Calculated properties

Within DFT (PBEsol), rhombohedral LiBiSn$_2$O$_6$ (R3, rhombohedral) is found to have a mean electron effective mass of 0.96 m_e.
rhombohedral YScInAlO$_6$ (R3, rhombohedral) (ε_[1-100] = +3%, uniaxial) was studied in DFT (PBE), where its mean electron effective mass equals 0.45 m_e.
rhombohedral BaCdF$_4$ (R-3m, rhombohedral) was studied in DFT (PBEsol), where its mean electron effective mass equals 0.52 m_e.
Within optB88-vdW, I-gold(I) bromide (biaxial ε$_∥$ = +3%, (001) plane) is found to have a mean electron effective mass of 0.66 m_e.
Within r2SCAN+D3(BJ), W2SSeTe2 (P3m1) (under biaxial strain of +1.5% in the (0001) plane) is found to have a mean electron effective mass of 0.55 m_e.
orthorhombic MgZn$_2$Te$_3$ (Imm2, orthorhombic) (biaxial ε$_∥$ = +1%, (001) plane) was studied in r2SCAN meta-GGA, where its mean electron effective mass equals 0.14 m_e.
Within DFT (PBE), tetragonal InGa$_2$N$_3$ (I-4m2, tetragonal) is found to have a mean electron effective mass of 0.09 m_e.
Within PBE+D3, Ga4P3As (Amm2) is found to have a mean electron effective mass of 0.12 m_e.
Within DFT-LDA, trigonal Mg$_2$SiO$_4$ (magnesium orthosilicate) (P-3m1, trigonal) (ε_[0001] = +2%, uniaxial) is found to have a mean electron effective mass of 0.41 m_e.
Within DFT (PBEsol), α-PbO2-type magnesium hydride (biaxial ε$_∥$ = -1%, (001) plane) is found to have a mean electron effective mass of 0.52 m_e.
hexagonal YSeH (P-6m2, hexagonal) (biaxial ε$_∥$ = +1%, (0001) plane) was studied in DFT-LDA, where its mean electron effective mass equals 0.27 m_e.
NaAg2PS4 (I-42m) was studied in DFT-LDA, where its mean electron effective mass equals 0.24 m_e.